- the reaction cyclo[CH(O)CHCHCHCH]* → (Cp)* + O* on Mo(110): RPBE//rev-vdW-DF2 activation energy from the adsorbed reactant 0.28 eV
- the reaction Ru(C2H5)Cp(CO)2* → Ru(C2H4)Cp(CO)2* + H* on Ru(0001) precovered with 10.1 H per nm², 1.59 nm² cell: optB88-vdW//rev-vdW-DF2 (remark: the same calculation in rev-vdW-DF2 missed its lab check on clean surfaces' barriers; the search may have missed a lower arrangement of the layer) activation energy from the adsorbed reactant 0.92 eV, Ea,app (from the gas-phase reactant) -1.46 eV, transition-state energy relative to that on the clean surface, both referenced to the gas phase 0.42 eV